the Σ83 (119)[1-10] symmetric tilt grain boundary in fcc Cu; r2SCAN meta-GGA (remark: may depend on the cell's size); shortest Cu-Cu contact: 2.39 angstrom